We ran LAK on r²SCAN geometries on an In atom (bonded to 5 O at 2.11 to 2.17 Å) in underdense amorphous InGaZnO4 of density 5.53 g/cm³ (quenched, defect-free, sample ID 4) (remark: such values missed their lab check, which had only other elements; a learned potential made the glass) and found that its ¹¹⁵In quadrupole coupling C_Q (eQV_zz/h) is 179 MHz.
When an In atom (bonded to 5 O; to 6 O without the defect; 2.67 Å from the defect) at an O vacancy (charge +2; the missing O was bonded to 3 In and 1 Zn; nearest metals Zn at 1.7 Å, In at 2.6 Å, In at 2.7 Å, In at 2.8 Å and Zn at 3.2 Å) in amorphous In-Zn oxide (In:Zn = 1:3) is calculated with LAK on r²SCAN geometries (remark: such values missed their lab check, which had only other elements; a learned potential made the glass; includes a lasting rearrangement of the glass), the ¹¹⁵In quadrupole coupling C_Q (eQV_zz/h) is 171 MHz.
When an In atom (bonded to 5 O; 3.20 Å from the defect) at interstitial H (charge -1; as H on metal; nearest metals In at 1.9 Å, In at 1.9 Å, Ga at 2.8 Å, Ga at 2.9 Å and In at 3.2 Å) in amorphous InGaZnO_x (In/Ga/Zn molar ratio 4/2/3) is calculated with r²SCAN (remark: such values missed their lab check, which had only other elements; a learned potential made the glass; usually not the lowest form at this charge), the ¹¹⁵In quadrupole coupling C_Q (eQV_zz/h) is 200 MHz and the electric field gradient asymmetry parameter is 0.77.
We ran LAK on r²SCAN geometries on an In atom (bonded to 5 O; to 6 O without the defect; 3.37 Å from the defect) at an O vacancy holding two H (charge +2; as one H on metal and a hydroxyl; the missing O was bonded to 2 In and 1 Zn; nearest metals In at 2.0 Å, In at 2.1 Å, Zn at 2.3 Å, In at 3.2 Å and Zn at 3.3 Å) in amorphous In-Ga-Zn oxide (In:Ga:Zn = 5:1:3) (remark: such values missed their lab check, which had only other elements; a learned potential made the glass) and found that its ¹¹⁵In quadrupole coupling C_Q (eQV_zz/h) is 143 MHz.
We ran r²SCAN on an In atom (bonded to 5 O; 3.76 Å from the defect) at an O vacancy holding one H (charge -1; as H on metal; the missing O was bonded to 1 Ga and 2 Zn; nearest metals Zn at 1.6 Å, Zn at 1.7 Å, Zn at 2.1 Å, Zn at 2.2 Å and Zn at 3.3 Å) in amorphous In-Ga-Zn oxide (In:Ga:Zn = 1:1:4) (remark: such values missed their lab check, which had only other elements; a learned potential made the glass; it may ionize in a larger cell; metals trap two of the electrons, and in HSE06 such forms are almost never as stable as charge +1; includes a lasting rearrangement of the glass; the sign means little, as η is near 1) and found that its ¹¹⁵In quadrupole coupling C_Q (eQV_zz/h) is -116 MHz and its electric field gradient asymmetry parameter is 0.90.
We ran HSE06 on r²SCAN geometries on an In atom (bonded to 5 O; to 6 O without the defect; 2.56 Å from the defect) at an O vacancy (charge +2; the missing O was bonded to 2 In and 1 Ga; nearest metals Ga at 2.4 Å, In at 2.6 Å, Ga at 3.2 Å, In at 3.3 Å and Zn at 3.4 Å) in amorphous InGaZnO_x (In/Ga/Zn molar ratio 3/1/2) (remark: such values missed their lab check, which had only other elements; a learned potential made the glass; the sign means little, as η is near 1) and found that its ¹¹⁵In quadrupole coupling C_Q (eQV_zz/h) is 183 MHz.
When an In atom (neighbours O at 2.16, 2.20, 2.22, 2.23 and 2.23 Å; H at 1.90 Å; nearest metal In at 3.19 Å; 1.9 Å from the defect) at an O vacancy holding two H (charge 0; as two H on metals; the missing O was bonded to 4 In; nearest metals In at 2.1 Å, In at 2.1 Å, In at 2.3 Å, In at 2.5 Å and In at 3.5 Å) in amorphous ternary oxide containing indium and zinc in a mole ratio of 1 to 1 is calculated with r²SCAN (remark: such values missed their lab check, which had only other elements; a learned potential made the glass; includes a lasting rearrangement of the glass), the ¹¹⁵In quadrupole coupling C_Q (eQV_zz/h) is 102 MHz and the electric field gradient asymmetry parameter is 0.44.
When an In atom (bonded to 4 O at 2.03 to 2.09 Å) in amorphous In-Ga-Zn oxide (In:Ga:Zn = 1:1:2) (defect-free, quenched sample 4) is calculated with r²SCAN (remark: such values missed their lab check, which had only other elements; a learned potential made the glass), the ¹¹⁵In quadrupole coupling C_Q (eQV_zz/h) is 123 MHz and the electric field gradient asymmetry parameter is 0.45.
We ran LAK on r²SCAN geometries on an In atom (bonded to 5 O; to 6 O without the defect; 2.32 Å from the defect) at an O vacancy (charge +2; the missing O was bonded to 3 In and 1 Ga; nearest metals In at 2.2 Å, Ga at 2.3 Å, In at 2.3 Å, In at 2.8 Å and Ga at 3.1 Å) in amorphous In-Ga oxide (In:Ga = 3:1) (remark: such values missed their lab check, which had only other elements; a learned potential made the glass; the sign means little, as η is near 1) and found that its ¹¹⁵In quadrupole coupling C_Q (eQV_zz/h) is 342 MHz.
When an In atom (bonded to 6 O; to 5 O without the defect; 2.94 Å from the defect) at an O vacancy holding two H (charge +2; as one H on metal and a hydroxyl; the missing O was bonded to 3 In; nearest metals In at 2.0 Å, In at 2.3 Å, In at 2.6 Å, In at 2.9 Å and In at 3.3 Å) in amorphous In-Ga-Zn oxide (In:Ga:Zn = 5:1:6) is calculated with LAK on r²SCAN geometries (remark: such values missed their lab check, which had only other elements; a learned potential made the glass), the ¹¹⁵In quadrupole coupling C_Q (eQV_zz/h) is -194 MHz.
When an In atom (bonded to 5 O; 3.54 Å from the defect) at interstitial H (charge -1; as a hydroxyl; nearest metals In at 2.6 Å, In at 2.7 Å, In at 2.7 Å, In at 3.2 Å and In at 3.2 Å) in a-In2O3 is calculated with r²SCAN (remark: such values missed their lab check, which had only other elements; a learned potential made the glass; it may ionize in a larger cell; metals trap two of the electrons, and in HSE06 such forms are almost never as stable as charge +1; includes a lasting rearrangement of the glass), the ¹¹⁵In quadrupole coupling C_Q (eQV_zz/h) is 308 MHz and the electric field gradient asymmetry parameter is 0.77.
We ran HSE06 on r²SCAN geometries on an In atom (bonded to 4 O; to 5 O without the defect; 3.33 Å from the defect) at interstitial H (charge -1; as a hydroxyl; nearest metals In at 2.6 Å, Ga at 2.7 Å, In at 2.7 Å, In at 3.1 Å and Zn at 3.2 Å) in amorphous In-Ga-Zn oxide (In:Ga:Zn = 10:1:1) (remark: such values missed their lab check, which had only other elements; a learned potential made the glass; metals trap two of the electrons, and in HSE06 such forms are almost never as stable as charge +1; includes a lasting rearrangement of the glass; the sign means little, as η is near 1) and found that its ¹¹⁵In quadrupole coupling C_Q (eQV_zz/h) is -263 MHz.
We ran r²SCAN with semicore states on an In atom (bonded to 4 O at 2.04 to 2.11 Å) in amorphous InGaZnO_x (In/Ga/Zn molar ratio 2/1/1) (quenched, defect-free, sample ID 6) (remark: such values missed their lab check, which had only other elements; a learned potential made the glass) and found that its ¹¹⁵In quadrupole coupling C_Q (eQV_zz/h) is 127 MHz.
We ran r²SCAN on an In atom (bonded to 5 O and 1 H; to 6 O without the defect; 1.81 Å from the defect) at interstitial H (charge -1; as H on metal; nearest metals Zn at 1.8 Å, In at 1.8 Å, In at 2.8 Å, Ga at 2.9 Å and In at 3.0 Å) in amorphous InGaZnO_x (In/Ga/Zn molar ratio 4/1/1) (remark: such values missed their lab check, which had only other elements; a learned potential made the glass; usually not the lowest form at this charge) and found that its ¹¹⁵In quadrupole coupling C_Q (eQV_zz/h) is 235 MHz and its electric field gradient asymmetry parameter is 0.12.
We ran LAK on r²SCAN geometries on an In atom (bonded to 6 O at 2.05 to 2.47 Å) in amorphous InGaZnO_x (In/Ga/Zn molar ratio 3/1/1) (quenched, defect-free, sample ID 1) (remark: such values missed their lab check, which had only other elements; a learned potential made the glass) and found that its ¹¹⁵In quadrupole coupling C_Q (eQV_zz/h) is 287 MHz.